Calculated properties

Crystal; Space group; Case; Functional; Remark; Result
CaNb6Sn6; #191; Ga_Sn center (site 1 of 3), 1 out of 12; r2SCAN+SOC; -; density of states within about 0.4 eV of the Fermi level 0.535 states/eV per atom
La6Sc3PdIr11Sb9; C222; -; optPBE-vdW; -; density of states within about 0.4 eV of the Fermi level 0.665 states/eV per atom
MgCr6P4; P-6m2; neutral Cr vacancy (4-fold site), 33-atom cell; DFT-PBEsol; -; "density of states within about 0.4 eV of the Fermi level 0.959 states/eV per atom; spin polarisation near the Fermi level -1.51 %; largest spin moment on one atom 0.431 μB"
TiIr2Cu; P4/mmm; Pd substituting for Cu, 1 in 8; DFT-HSE06; -; density of states within about 0.4 eV of the Fermi level 0.594 states/eV per atom
La2AsTe; #160; -; DFT-PBEsol; -; density of states within about 0.4 eV of the Fermi level 0.514 states/eV per atom
MgPd2Cu; P4/mmm; Zn substituting for Pd, 1 in 16; DFT-r2SCAN; -; density of states within about 0.4 eV of the Fermi level 0.277 states/eV per atom
Nb3Mo5CN7; Pm; neutral C-on-N antisite (site 3 of 7), 32-atom cell; DFT-PBEsol; -; density of states within about 0.4 eV of the Fermi level 0.295 states/eV per atom
Ti4CrAlC2; #187; Mg_Ti center (site 1 of 2), with 25% magnesium; HISS; -; "density of states within about 0.4 eV of the Fermi level 0.344 states/eV per atom; spin polarisation near the Fermi level 9.40 %; net spin moment of the cell 4.027 μB; largest spin moment on one atom 4.459 μB"
La3YSb4; #65; V_Sb^{0} center (next to 5 La and 1 Y), 32-atom supercell; HISS; -; density of states within about 0.4 eV of the Fermi level 0.221 states/eV per atom
U2Ni2Sn; #127; Co_Ni center, with 25% cobalt; DFT-r2SCAN; doubtful; "density of states within about 0.4 eV of the Fermi level 1.294 states/eV per atom; spin polarisation near the Fermi level 33.99 %; net spin moment of the cell 3.508 μB; largest spin moment on one atom 1.122 μB"
Nb3Pd; #223; -; DFT-PBEsol; -; density of states within about 0.4 eV of the Fermi level 1.112 states/eV per atom
SnSi3CGe3; #38; In_Si center (4-fold site), 1 out of 12; DFT-HSE06; -; density of states within about 0.4 eV of the Fermi level 0.191 states/eV per atom